{"compound": "cubic BAs", "space_group": "F-43m", "system": "vanadium (V, which isn't a vacancy) on B's site, net spin 2 μB at charge 0 and 3 μB at charge -1, in a metastable form at charge -1", "method": "DD-r2SCAN", "remark": "such values missed their lab check", "vertical photoionization energy (electron release from charge -1) [eV]": 0.46, "vertical emission energy if radiative (hole capture at charge -1) [eV]": 1.42, "vertical photoionization energy (hole release from charge 0) [eV]": 1.87}
{"compound": "tetragonal SrTiO3", "space_group": "I4/mcm", "system": "substitutional technetium impurity at the titanium site, total spin moment of 3 μB in the 0 charge state and 2 μB in the -1 charge state", "method": "HSE", "remark": "depends on the cell's size; may include a distortion of the host itself; such energies were too low in their lab check", "vertical photoionization energy (electron release from charge -1) [eV]": 0.77, "vertical emission energy if radiative (hole capture at charge -1) [eV]": 2.58}
{"compound": "bixbyite In2O3", "system": "substitutional tellurium impurity at the oxygen site, total spin moment of 0 μB in the +4 charge state and 1 μB in the +3 charge state", "method": "r²SCAN", "remark": "it has rearranged away from the named sites; one charge is never the lowest (negative U); such energies were too low in their lab check", "vertical photoionization energy (electron release from charge +3) [eV]": 1.54}
{"compound": "alpha-Al2O3", "system": "defect pair of an oxygen vacancy and a substitutional fluorine impurity at the oxygen site, spin magnetic moments of 0 and 1 μB in charge states +1 and 0, respectively, metastable in charge state +1", "method": "r²SCAN", "remark": "such energies were too low in their lab check", "vertical photoionization energy (electron release from charge 0) [eV]": 2.99, "vertical emission energy if radiative (hole capture at charge 0) [eV]": 4.16}
{"compound": "monoclinic HfO2", "space_group": "P21/c", "system": "oxygen–hafnium divacancy, O site in a shell of 3 Hf, mean radius 2.08 Å, charge states +1 and 0 with net moments of 1 μB and 0 μB respectively", "method": "r²SCAN", "remark": "the host also self-traps holes; such energies were too low in their lab check", "vertical photoionization energy (hole release from charge +1) [eV]": 2.10}
{"compound": "beta-Si3N4", "space_group": "P63/m", "system": "Ti on Si's site next to interstitial H, net spin 1 μB at charge 0 and 0 μB at charge -1, in a metastable form at charge 0", "method": "HISS", "remark": "a lower electronic state was found; such values missed their lab check", "vertical photoionization energy (electron release from charge -1) [eV]": 6.23, "vertical emission energy if radiative (hole capture at charge -1) [eV]": 0.39}
{"compound": "cubic Y2O3", "system": "substitutional zirconium impurity at the yttrium site, on Y bonded to 6 O at 2.28 Å on average, magnetization 1 μB per cell at charge 0 and 0 μB per cell at charge -1, not the lowest-energy form at charge 0", "method": "HISS", "remark": "such values missed their lab check", "vertical photoionization energy (electron release from charge -1) [eV]": 1.66}
{"compound": "GaN", "system": "defect pair of a gallium vacancy and a substitutional phosphorus impurity at the nitrogen site, total spin moment of 1 μB in the 0 charge state and 0 μB in the -1 charge state", "method": "HSE", "remark": "the same atoms are lower as another defect; it has rearranged away from the named sites; one charge would lose its carrier to a band; such energies were too low in their lab check", "vertical photoionization energy (electron release from charge -1) [eV]": 1.99, "vertical emission energy if radiative (hole capture at charge -1) [eV]": 1.22}
{"compound": "HfZrO4", "space_group": "Pc", "system": "Sc on Hf's site next to interstitial H, net spin 0 μB at charge 0 and 1 μB at charge -1", "method": "HISS", "remark": "one charge is never the lowest (negative U); such values missed their lab check", "vertical photoionization energy (electron release from charge -1) [eV]": 1.48}
{"compound": "β-Ga2O3", "system": "substitutional molybdenum impurity at the gallium site, Ga site in a shell of 6 O, mean radius 2.00 Å, charge states +1 and 0 with net moments of 2 μB and 3 μB respectively", "method": "r²SCAN", "remark": "such energies were too low in their lab check", "vertical photoionization energy (electron release from charge 0) [eV]": 1.55}
{"compound": "Si2N2O", "space_group": "Cmc21", "system": "Cr on Si's site, net spin 3 μB at charge -3 and 4 μB at charge -4", "method": "HSE", "remark": "one charge is never the lowest (negative U); the same atoms are lower as another defect; the spin is unsure; an unsure charge correction; such energies were too low in their lab check", "vertical photoionization energy (electron release from charge -4) [eV]": 1.25, "vertical emission energy if radiative (hole capture at charge -4) [eV]": 5.34}
{"compound": "anatase TiO2", "system": "substitutional vanadium impurity at the titanium site, total spin moment of 1 μB in the 0 charge state and 2 μB in the -1 charge state", "method": "DD-r2SCAN", "remark": "such values missed their lab check", "vertical photoionization energy (electron release from charge -1) [eV]": 1.90}